* Ti₄GaSi (I422, No. 97): MACE-MPA-0 (machine-learned potential) formation energy per atom -0.47 eV per atom
* NbVBr₆ (I4/mmm, No. 139): PBEsol average DOS within approximately ±0.4 eV of the Fermi level 0.720 states/eV per atom, ω_max(Γ) of the simulation cell 225.9 cm-1
* HfSn₂O₆ (R3̄, No. 148), pressure: 2 GPa: r2SCAN+D3(BJ) wavenumber of the lowest-lying optical phonon at the Brillouin zone centre (negative if imaginary) 42.47 cm-1
* Fr₂Au₂SeS (Amm2, No. 38): r2SCAN average electronic part of the relative permittivity 4.228, static refractive index n(0) averaged over directions 2.056
* Ba₂SrIn (P4/mmm, No. 123): PET-OMat-S (machine-learned potential) formation energy per atom -0.24 eV per atom
* Hf₃TiC₄ (P4/mmm, No. 123): r2SCAN formation energy per atom -1.08 eV per atom
* Sn4Cd2SeTe5 (P3m1): PBEsol bulk modulus K 51 GPa
* L12 NbIr₃: r2SCAN λ 0.226, electronic MFP λ_e (T = 300 K) 20.07 nm